- bare W(110), reaction PhCOOH → C7H5O2* + H* (by O-H scission; PhCOOH = benzoic acid), 1.13 nm² cell: r2SCAN+rVV10 transition-state Bader charge of the reacting H atom 0.17 e
- 180° domain wall on the (10$\bar{1}$0) plane in wurtzite Al$_{0.667}$Mg$_{0.167}$Ti$_{0.167}$N, the zigzag inversion boundary IDB*, one random arrangement of 216 sites: r2SCAN+rVV10 ⟨d(Al)⟩ in the domain interior 1.900 Å, ⟨d(Mg)⟩ in the domain interior 2.049 Å, ⟨d(Ti)⟩ in the domain interior 1.927 Å, mean Al bond length at the domain wall 1.895 Å, mean Mg bond length at the domain wall 2.053 Å, mean Ti bond length at the domain wall 1.922 Å
- the reaction SiH2OH* → SiH2* + OH* on Mo(321): optB88-vdW//rev-vdW-DF2 (remark: the same calculation in rev-vdW-DF2 missed its lab check) forward barrier E$_{a}$,fwd, referenced to the adsorbed reactant 0.36 eV
- amorphous SiO2 with 4.1 OH per nm², band of the antisymmetric N-C stretch of CH3 bonded to N (mixed with the skeletal bend at Si bonded to C, two N and O; rock of CH3 bonded to N; one mode per cell) at the reacting site after the step O-H* + SiMe2(NMe2)2 → O-SiMe(NMe2)2* + CH4, 1.5 nm² cell: rev-vdW-DF2 (remark: not checked against measurements; one small patch, and a learned potential made the glass; the product may have lower forms) absolute IR intensity A per cell (E-field perpendicular to the surface) 9.4 km/mol
- amorphous In-Ga-Zn oxide (In:Ga:Zn = 1:2:1), In atom (bonded to 6 O; 2.25 Å from the defect) at an O vacancy holding one H (charge -1; as H on metal; the missing O was bonded to 1 In, 2 Ga and 1 Zn; nearest metals Ga at 1.8 Å, In at 2.0 Å, In at 2.2 Å, Zn at 2.5 Å and In at 3.2 Å): r2SCAN meta-GGA (remark: such values missed their lab check, which had only other elements; a learned potential made the glass; the structure isn't a minimum in HSE06; metals trap two of the electrons, and in HSE06 such forms are almost never as stable as charge +1) nuclear quadrupole interaction constant C_Q(¹¹⁵In) -132 MHz, η (EFG) 0.53
- HfO2 in Pca21, vacancy of Hf, charge -1, spin 1/2, about C1 symmetry: HSE06 hybrid DFT (remark: the state is in doubt; the electron may be partly the host's own) total spin population on the Hf atoms 0.01 electrons, total spin population on the O atoms 0.99 electrons
- a single Rh adatom at an A step (with a square microfacet) of Ru(0001): RPBE adsorption energy difference between the foot of the step and the terrace (step minus terrace, negative if the step is favored) -0.936 eV
- a-GaZnO (Ga:Zn = 2:1), Ga atom (bonded to 4 O at 1.83 to 1.91 Å) (the higher in coupling of 2 such), defect-free, quenched sample 2: r2SCAN meta-GGA (remark: such values missed their lab check; a learned potential made the glass) quadrupole interaction constant C_Q of the ⁷¹Ga nucleus -14.4 MHz, η (EFG) 0.63
- initially bare Ni(111), after adsorbing 6.4 H per nm², reaction 1/2 H2(g) → H(surface), 0.62 nm² cell: r2SCAN+rVV10 (remark: this method missed its lab check) average reaction energy from zero to this coverage -0.56 eV, ΔE$_{r}$ averaged over the coverage interval starting at 4.8 nm⁻² and ending at this coverage -0.60 eV
- surface reaction SiHCH$_{3}$* → CH$_{3}$* + SiH* on the Si termination of TiSi(210) indexed with b < c < a: harmonic transition-state theory on r2SCAN+rVV10//rev-vdW-DF2 (remark: the same calculation in rev-vdW-DF2 missed its lab check on barriers) log10(k$_{1}$/s⁻¹), forward step, T = 200 °C -1.7, log10(k$_{1}$/s⁻¹), forward step, T = 300 °C 0.9, log10(k$_{1}$/s⁻¹), forward step, T = 400 °C 2.7, log10 of the reverse reaction rate per site in s⁻¹ at unit coverages and 300 °C 8.3
- gas-phase ion-pair formation e⁻ + Htfac → CH3C(O)CHCCF3⁺ (as loosely held pieces) + OH⁻ + e⁻, parent molecule: trifluoroacetylacetone (enol): ωB97M-V//ωB97X-D3(BJ) (remark: not checked against measurements) thermochemical reaction threshold ΔE(0 K) 10.98 eV
- single-layer SnS with the SnS structure, relaxed from a polar start: HSE06 on r2SCAN+rVV10 geometries (remark: not checked against measurements) 2D in-plane polarisation 341 pC/m, effective charge from the dipole moment per metal atom divided by its polar displacement 4.3 e
- tetragonal (P42/nmc) ZrO2 with Al on 18.8% of the cation sites and compensating vacancies on 4.69% of the O sites, stress-free, one quasi-random Zr26Al6O61 cell: HSE06 on r2SCAN+rVV10 geometries (remark: the same calculation in r2SCAN+rVV10 missed its lab check; the polar phase is strongly distorted; the tetragonal cell is distorted, and is tetragonal only on average) energy relative to the polar orthorhombic Pca2_1 phase -85.0 meV per formula unit
- aqueous cleavage of the Si-Si bond of Si(AsH2)(SiH3)(OH)-SiH3 (a cluster model of silicon with arsenic) by F⁻, 3 further explicit waters, etchant at 1 mol/L, an alternative to the lowest path found, associative path: r2SCAN-D4/SMD//B3LYP-D4 (remark: this method missed its lab check) largest free energy barrier at 25 °C measured from the reactants or any preceding minimum 69.7 kJ/mol
- gaseous ZrI2: ωB97M(2)//PBE0-D3(BJ) (remark: a ground state's spin is unsure) E$_{BS}$(M$_{S}$ = 0) − E(S = 1) 14.6 kJ/mol
- wurtzite AlN in P63mc, P on Al's site, neutral, 1e20 defects/cm³, averaged over directions: PBEsol (partly with r2SCAN force constants) + T-matrix and Boltzmann transport (remark: the same calculation in r2SCAN missed its lab check) κ$_{L}$ reduction at 300 K 61 %, thermal resistivity increment ΔW (300 K) 4.9 m K/kW
- wurtzite AlN doped with 33.3% Dy on the cation sites, stress-free, one quasi-random Al32Dy16N48 cell, single domain: r2SCAN+rVV10 (remark: this method missed its lab check) piezoelectric strain constant d$_{33}$ 15.5 pm/V, piezoelectric strain constant d$_{31}$ -6.9 pm/V, piezoelectric strain constant d$_{15}$ -5.6 pm/V, d$_{33,f}$ with in-plane substrate clamping, along c 8.33 pm/V
- monoclinic (P21/c) Hf0.5Zr0.5O2 with Be on 6.25% of the cation sites and compensating vacancies on 3.12% of the O sites, stress-free, one quasi-random Hf15Zr15Be2O62 cell: DFT-LDA (remark: not checked against measurements) energy relative to the polar orthorhombic Pca2_1 phase -38.4 meV per formula unit
- clean α-Al$_{2}$O$_{3}$(0001), top Al atom (originally bonded to 3 O) carrying 1 acnac (the surface has 1 H on its O atoms; acnac = 4-iminopent-2-en-2-olate), 1.37 nm² cell: r2SCAN+rVV10 Bader atomic charge of Al 2.59 e, combined Bader charge of the ligands -0.85 e, outward displacement Δz of the aluminum atom 0.51 Å, minimum Al-surface bond length 1.72 Å, CN of Al to the surface (remaining bonds, excluding ligands) 3
- exchange reaction Zn(CH$_{3}$)$_{2}$(g) + SiH$_{2}$Cl$_{2}$(g) → Zn(CH$_{3}$)Cl(g) + SiH$_{2}$ClCH$_{3}$(g): ωB97X-D3(BJ) length of the newly formed Zn–Cl bond in the first product 2.11 Å, Mayer's bond order for the new zinc-chlorine bond in the first-listed product 1.02, first product's Hirshfeld charge on zinc 0.51 e, length of the new silicon–carbon bond in the second reaction product 1.86 Å, Mayer bond order of the second product's new silicon–carbon bond 1.13, Si Hirshfeld charge (product 2) 0.35 e
- AlH(CH$_{3}$)* → AlH* + CH$_{3}$* step on the Al-terminated (110) facet of γ-TiAl: harmonic transition-state theory on rev-vdW-DF2 (remark: this method missed its lab check on barriers; no saddle was found on the path) log10(k$_{1}$/s⁻¹), forward step, T = 200 °C 8.2, log10(k$_{1}$/s⁻¹), forward step, T = 300 °C 9.1, log10(k$_{1}$/s⁻¹), forward step, T = 400 °C 9.8, log10 of the reverse reaction rate per site in s⁻¹ at unit coverages and 300 °C 11.7
- wz-AlN:Y (25 at.% of cations) with Y in unbroken [0001] columns, stress-free, Al36Y12N48 cell: r2SCAN meta-GGA (remark: the same calculation in r2SCAN+rVV10 missed its lab check) ε∞ (E ⊥ c) 4.98, high-frequency dielectric constant parallel to the c axis 4.92
- bare TiN(100), diethyl sulfide adsorbed, 1.16 nm² cell, gas at 10 Pa: transition-state theory on optB88-vdW//r2SCAN+rVV10 (remark: not checked against measurements) log10 of the equilibrium site occupancy (fraction of sites) by the intact molecule at 250 °C, neglecting reactions -3.1
- reaction MoH2Cp2(g) + 4 SiH3Cl(g) → MoSi2(s) + CpH(g) + 2 SiCl2(g) + 5/2 C2H2(g) + 13/2 H2(g): r2SCAN+rVV10//rev-vdW-DF2 (remark: this method missed its lab check, putting depositions too far uphill) reaction energy (electronic) 7.35 eV, ΔG$_{rxn}$ (200 °C, each gas at 1 bar) 2.34 eV, ΔG$_{rxn}$ (300 °C, each gas at 1 bar) 1.40 eV, ΔG$_{rxn}$ (400 °C, each gas at 1 bar) 0.45 eV
- W at the fcc Rh Σ9 (114)[1$\bar{1}$0] symmetric tilt GB, substituting on the most compressed Rh site, one solute atom per 1.23 nm²: r2SCAN meta-GGA (remark: this method missed its lab check) solute segregation energy, referenced to a substitutional site in bulk Rh (negative values favour segregation) 0.22 eV
- bare Cu(100), full inhibitor layer of (dimethylamino)trimethylsilane (bound by SiMe3(NMe2) → SiC5H14N* + ½ H2), 1.01 nm² cell, 2.0 molecules per nm²: optB88-vdW//r2SCAN+rVV10 (remark: r2SCAN+rVV10 missed its lab check on layers' densities and losses; the full layer is unfavourable at 200 °C and 100 Pa) average reaction energy per molecule -0.21 eV, ΔE for re-adding the most weakly bound molecule to the layer -0.19 eV
- gaseous Mo(cod)(CO), name: carbonyl(1,5-cyclooctadiene)molybdenum: binary-encounter-Bethe (BEB) theory on Hartree-Fock orbitals with an ωB97M-V threshold (remark: not checked against measurements; Hartree-Fock's electronic state may differ from DFT's) total ionisation cross section σ$_{ion}$ for 8 eV electrons 0.618 Å², total ionisation cross section σ$_{ion}$ for 10 eV electrons 1.89 Å², total ionisation cross section σ$_{ion}$ for 12 eV electrons 3.54 Å², total ionisation cross section σ$_{ion}$ for 15 eV electrons 6.39 Å², total ionisation cross section σ$_{ion}$ for 20 eV electrons 12.0 Å², total ionisation cross section σ$_{ion}$ for 30 eV electrons 20.4 Å²
- gas-phase reaction SnH3Me → SnH2Me + H: PBE0-D3(BJ) BDE at 298 K 307.3 kJ/mol, entropy change of the reaction at 298 K and 1 bar 126 J/(mol K)
- single Ir atom on freestanding h-BN monolayer with a 21.8° tilt grain boundary of pentagon-heptagon (5-7) pairs containing N-N bonds, where it lands from above, in a periodic sheet of 96 atoms: HSE06+rVV10 on r2SCAN+rVV10 geometries (remark: the cell has a second, opposite boundary) HOMO energy relative to the vacuum level on the atom's side -5.45 eV, LUMO energy relative to the vacuum level on the atom's side -3.03 eV
- zinc-blende GaAs in F-43m, interstitial Li: r2SCAN meta-GGA net atomic charge of Li from Bader analysis, defect charge state +1 0.87 e
- OH⁻-mediated Si–N bond breaking in the Si(OH)$_{3}$-NH$_{2}$ cluster model of silicon nitride in water, 4 further explicit waters, etchant at 1 mol/L, an alternative to the lowest path found, associative path: ωB97M-V/SMD//B3LYP-D4 (remark: this method missed its lab check; ωB97M-V's Si-N barriers are far below those from measured etch rates) largest free energy barrier at 25 °C measured from the reactants or any preceding minimum 56.2 kJ/mol
- intermediate in the aqueous cleavage of the Ge-Ge bond of GeH2(GeH3)-GeH3 (a cluster model of germanium) by water (helped by F⁻), 3 further explicit waters, etchant at 1 mol/L, direct path with no adduct; at this point: with the bond broken and a new group on the center: B3LYP-D4/C-PCM Ge–Ge_LG distance (LG: leaving group) 4.196 Å, d(Ge–O) of the new bond 1.840 Å, angle of the new bond relative to the bond to the leaving group 89 °